Calculated properties

* SnSbSe3 (space group P21/m): r²SCAN+rVV10 Sn-projected mean phonon frequency 99 cm-1, Sb-projected mean phonon frequency 96 cm-1, Se-projected mean phonon frequency 112 cm-1
* trigonal KSrBiCl6 (space group P-31c): r²SCAN+rVV10 K-projected mean phonon frequency 110 cm-1, Sr-projected mean phonon frequency 112 cm-1, Bi-projected mean phonon frequency 85 cm-1, Cl-projected mean phonon frequency 138 cm-1
* Sr4Al6O12S (space group I-43m): DFT (r2SCAN) Sr-projected mean phonon frequency 123 cm-1, Al-projected mean phonon frequency 499 cm-1, O-projected mean phonon frequency 468 cm-1, S-projected mean phonon frequency 177 cm-1
* monoclinic Mg2Ge3O8 (space group C2/m): DFT (r2SCAN) Mg-projected mean phonon frequency 318 cm-1, Ge-projected mean phonon frequency 289 cm-1, O-projected mean phonon frequency 507 cm-1
* trigonal Na3MoCl6 (sodium hexachloromolybdate(III)) (space group P-31c): r²SCAN+U+rVV10 Na-projected mean phonon frequency 158 cm-1, Mo-projected mean phonon frequency 181 cm-1, Cl-projected mean phonon frequency 167 cm-1
* rhombohedral Y2ZnTiO6 (space group R3): DFT (r2SCAN) Y-projected mean phonon frequency 181 cm-1, Zn-projected mean phonon frequency 170 cm-1, Ti-projected mean phonon frequency 327 cm-1, O-projected mean phonon frequency 417 cm-1
* hexagonal VSe (vanadium monoselenide) (space group P6_3/mmc): DFT (r2SCAN) V-projected mean phonon frequency 190 cm-1, Se-projected mean phonon frequency 165 cm-1
* tetragonal ThOS (thorium oxysulfide) (space group P4/nmm): DFT (r2SCAN) Th-projected mean phonon frequency 117 cm-1, O-projected mean phonon frequency 388 cm-1, S-projected mean phonon frequency 233 cm-1